Calculations on VNiAu (I4mm) with r²SCAN yield a largest sphere-integrated spin magnetisation of 1.34 Bohr magnetons. With r²SCAN, we obtain for NbV$_{4}$Ru$_{5}$ (P4/mmm, #123) a largest sphere-integrated spin magnetisation of 0.62 Bohr magnetons. Calculations on U$_{2}$Cu$_{2}$As$_{3}$O (P4/nmm, #129) with r²SCAN yield a largest sphere-integrated spin magnetisation of 2.29 Bohr magnetons. With r²SCAN, we obtain for V3S5 (P1) a largest sphere-integrated spin magnetisation of 1.86 Bohr magnetons.